bixbyite indium(III) oxide (space group Ia-3), defect pair of a Mg substitutional on In and an O vacancy defect (MgIn–VO), charge +2, spin 1/2, on the In site with 6 O at a mean 2.19 Å, about C1 symmetry, nucleus: In with 6 O at 2.17 to 2.19 Å, 3.68 Å from the atom with the most spin / DD-PBE0 on HSE06 geometries / quadrupole coupling eQVzz/h of ¹¹⁵In: 150 MHz / net spin on the atom (in its Voronoi cell): -0.003 electrons